First-principles data

| crystal | case | method | remark | core-level Ru 3d5/2 binding-energy shift (relative to the substrate's own line) [eV] |
|---|---|---|---|---|
| bare RuAl(110) | surface Ru atom (bonded to 6 Al and 4 Ru, and to Si of the adsorbate; level with the adsorbate-free surface's top heavy atom) beside intact adsorbed Si(OEt)4, coverage 1.00 per nm² | PBEsol ΔSCF on r2SCAN+rVV10 geometries | its lab check passed, but had no case like this; at best metastable, as a reacted form is lower | 0.04 |